Relaxed structures from a DFT study of CHF3 adsorbed on bare InP(110)

They can include metastable forms and reference structures, such as a clean host or a free molecule. Learned potentials proposed many of the starting structures, and made any amorphous part.

A slab (CF3HIn30P30), relaxed in r2SCAN+rVV10 with the first 24 atoms held:
65
Lattice="12.4857 0 0 0 11.7716 0 0 0 26" pbc="T T F"
P 2.082 1.655 5
P 6.243 1.657 5.001
P 10.404 1.655 5
P 2.081 7.543 5.002
P 6.243 7.545 5.001
P 10.405 7.543 5.002
In 0 0.414 5.651
In 4.163 0.413 5.651
In 8.323 0.413 5.651
In 0 6.3 5.651
In 4.162 6.301 5.651
In 8.323 6.301 5.651
In 2.083 2.927 7.23
In 6.243 2.928 7.231
In 10.403 2.927 7.23
In 2.08 8.813 7.234
In 6.243 8.815 7.232
In 10.406 8.813 7.234
P 0 4.403 7.308
P 4.162 4.407 7.311
P 8.323 4.407 7.311
P 0 10.293 7.313
P 4.161 10.292 7.313
P 8.325 10.292 7.313
In 0.001 0.006 9.394
In 4.163 0.007 9.395
In 8.325 0.007 9.395
P 2.081 1.504 9.385
P 6.245 1.505 9.386
P 10.406 1.505 9.389
In 4.16 5.901 9.383
In 8.325 5.901 9.387
In 12.484 5.898 9.385
P 2.08 7.399 9.395
P 6.243 7.397 9.391
P 10.405 7.399 9.392
P 4.16 4.387 11.442
In 2.071 2.921 11.54
In 6.247 2.919 11.544
In 10.406 2.925 11.544
P 8.326 4.402 11.456
P 12.484 4.41 11.462
In 6.239 8.821 11.545
P 0.004 10.293 11.48
P 4.164 10.305 11.482
P 8.324 10.294 11.481
In 2.09 8.82 11.555
In 10.407 8.817 11.551
In 0.001 0.423 13.136
In 8.316 0.421 13.142
In 0.005 6.296 13.129
In 4.157 6.267 13.1
In 8.346 6.284 13.121
In 4.157 0.411 13.173
P 2.074 1.678 13.774
P 6.242 1.675 13.779
P 10.402 1.662 13.779
P 2.097 7.527 13.779
P 6.243 7.501 13.752
P 10.411 7.541 13.784
F 3.855 10.613 15.282
H 4.772 8.881 15.751
F 5.917 10.513 15.968
C 4.728 9.92 16.079
F 4.299 10.04 17.329

A slab (CF3HIn30P30), relaxed in r2SCAN+rVV10 with the first 24 atoms held:
65
Lattice="12.4857 0 0 0 11.7716 0 0 0 26" pbc="T T F"
P 2.082 1.655 5
P 6.243 1.657 5.001
P 10.404 1.655 5
P 2.081 7.543 5.002
P 6.243 7.545 5.001
P 10.405 7.543 5.002
In 0 0.414 5.651
In 4.163 0.413 5.651
In 8.323 0.413 5.651
In 0 6.3 5.651
In 4.162 6.301 5.651
In 8.323 6.301 5.651
In 2.083 2.927 7.23
In 6.243 2.928 7.231
In 10.403 2.927 7.23
In 2.08 8.813 7.234
In 6.243 8.815 7.232
In 10.406 8.813 7.234
P 0 4.403 7.308
P 4.162 4.407 7.311
P 8.323 4.407 7.311
P 0 10.293 7.313
P 4.161 10.292 7.313
P 8.325 10.292 7.313
In 0.001 0.006 9.394
In 4.163 0.007 9.395
In 8.325 0.007 9.395
P 2.08 1.504 9.384
P 6.245 1.505 9.386
P 10.406 1.505 9.389
In 4.16 5.901 9.383
In 8.324 5.9 9.387
In 12.484 5.898 9.385
P 2.079 7.399 9.396
P 6.242 7.397 9.391
P 10.404 7.398 9.392
P 4.16 4.387 11.442
In 2.07 2.922 11.539
In 6.246 2.918 11.546
In 10.406 2.925 11.545
P 8.324 4.401 11.457
P 12.483 4.411 11.462
In 6.239 8.821 11.545
P 0.004 10.294 11.48
P 4.163 10.305 11.482
P 8.323 10.294 11.48
In 2.09 8.82 11.555
In 10.407 8.817 11.551
In 0.001 0.424 13.136
In 8.315 0.42 13.142
In 0.005 6.297 13.13
In 4.157 6.266 13.099
In 8.346 6.285 13.122
In 4.155 0.411 13.174
P 2.072 1.68 13.773
P 6.241 1.673 13.781
P 10.401 1.662 13.779
P 2.097 7.526 13.779
P 6.243 7.501 13.752
P 10.411 7.542 13.784
F 3.806 10.617 15.276
H 4.717 8.872 15.706
F 5.845 10.499 16.025
C 4.657 9.897 16.073
F 4.186 9.965 17.312

A slab (CF3HIn30P30), relaxed in r2SCAN+rVV10 with the first 24 atoms held:
65
Lattice="12.4857 0 0 0 11.7716 0 0 0 26" pbc="T T F"
P 2.082 1.655 5
P 6.243 1.657 5.001
P 10.404 1.655 5
P 2.081 7.543 5.002
P 6.243 7.545 5.001
P 10.405 7.543 5.002
In 0 0.414 5.651
In 4.163 0.413 5.651
In 8.323 0.413 5.651
In 0 6.3 5.651
In 4.162 6.301 5.651
In 8.323 6.301 5.651
In 2.083 2.927 7.23
In 6.243 2.928 7.231
In 10.403 2.927 7.23
In 2.08 8.813 7.234
In 6.243 8.815 7.232
In 10.406 8.813 7.234
P 0 4.403 7.308
P 4.162 4.407 7.311
P 8.323 4.407 7.311
P 0 10.293 7.313
P 4.161 10.292 7.313
P 8.325 10.292 7.313
In 0.002 0.017 9.384
In 4.163 0.016 9.389
In 8.323 0.015 9.387
P 2.082 1.515 9.395
P 6.244 1.515 9.392
P 10.405 1.512 9.391
In -0.001 5.889 9.392
In 4.161 5.891 9.393
In 8.323 5.892 9.394
P 2.082 7.388 9.386
P 6.241 7.39 9.389
P 10.404 7.389 9.387
P 0.003 10.273 11.442
In 10.409 2.935 11.546
P 4.159 4.407 11.48
P 8.325 4.409 11.481
P 12.484 4.419 11.48
In 2.091 8.807 11.54
In 6.242 8.81 11.545
In 10.402 8.804 11.545
P 4.165 10.295 11.463
P 8.323 10.287 11.457
In 2.072 2.935 11.556
In 6.242 2.931 11.551
In 0.006 0.381 13.1
In 4.159 0.41 13.13
In 8.303 0.398 13.121
In 4.161 6.309 13.136
In 8.333 6.307 13.142
In 0.005 6.296 13.172
P 2.067 1.64 13.779
P 10.406 1.616 13.752
P 6.238 1.655 13.783
P 6.246 7.548 13.78
P 2.088 7.563 13.774
P 10.406 7.561 13.779
F 0.317 4.706 15.268
H 11.882 2.987 15.772
F 10.744 4.627 15.966
C 11.931 4.031 16.081
F 12.366 4.172 17.327
